crystal, symmetry, case, theory, result
Hf5N5O2, C2/m, -, DFT (PBEsol), enthalpy of formation -2.30 eV atom⁻¹
MoCo2Si6, P-3m1, at 5 GPa, DFT (LDA), density of states within about 0.2 eV of the Fermi energy 0.375 states/eV per atom
C5Si, "P3m1, no. 156", "+1.5% biaxial strain in the (0001) plane, other dimensions held", DFT (PBEsol), reciprocal of the direction-averaged inverse hole effective mass 0.519 m0; E_strain 7.753 meV per atom; mean in-plane stress σ_∥ (positive = tensile) 11.39 GPa
NiPtSi2, "Pmn21, no. 31", -, PET-OMat-S (machine-learned potential), V/N 13.8 Å³/atom
CuSbPCl, "P3m1, no. 156", -, PBE+D3(BJ), lattice constant a 3.721 Å; lattice parameter c 6.779 Å; crystal density 5.143 g/cm3; mean NN distance 2.543 Å; smallest first-neighbour distance of antimony 2.637 Å; maximum first-shell Sb–neighbour separation r_max 2.824 Å
YScO3, "R-3c, no. 167", at 10 GPa, DFT (PBE), V/N 13.3 Å³/atom
BiBaO2Cl, "Cmcm, no. 63", "+2% biaxial strain in the (001) plane, other dimensions held", DFT (LDA), softest optical mode frequency at q = 0 (negative if unstable) 72.18 1/cm
SnSiO4, "Pc, no. 7", +1% uniaxial strain along [010], DFT (r2SCAN), theoretical VBM–CBM gap 3.75 eV
PdLi2H4, "I4/mmm, no. 139", +3% biaxial strain in the (001) plane, MACE-MPA-0 (machine-learned potential), E_strain 4.521 meV per atom; mean in-plane stress σ_∥ (positive = tensile) 2.384 GPa
Nb4SrEuO12, "Amm2, no. 38", -, PBE+U, largest atomic spin magnetic moment 6.680 Bohr magnetons
Ru2Co3Ni3, P4mm, on the lattice of Fe2Co3Ni3, DFT (PBEsol), mean NN distance 2.448 Å; ⟨d⟩ from the Ru site to its 12 NNs 2.465 Å
W5Ti2, "Fmmm, no. 69", -1% uniaxial strain along [100], EAM (force field), E_strain 1.486 meV per atom; uniaxial normal stress (compression negative) -2.902 GPa